{"compound": "bare Re(0001)", "system": "ordered monolayer of the amine C12H27N (R-NH2 → RNH2*, R = dodecyl), 3.81 molecules per nm², 1 per cell", "method": "r²SCAN+rVV10 on rev-vdW-DF2 geometries", "remark": "not checked against measurements", "reaction energy per molecule (from the uncoated surface and the gas, negative if favourable) [eV]": -2.16, "work function of the uncoated surface [eV]": 5.18}
{"compound": "fully H-terminated diamond (111), i.e. one H atop each top-layer C", "system": "ordered monolayer of the alkene C10H20 (C-H* + R-CH=CH2 → C-CH2CH2R*, R = octyl), 5.21 molecules per nm², 2 per cell", "method": "rev-vdW-DF2", "remark": "not checked against measurements", "reaction energy per molecule (from the uncoated surface and the gas, negative if favourable) [eV]": -0.95, "reaction energy per area (from the uncoated surface and the gas, negative if favourable) [eV/nm²]": -5.0}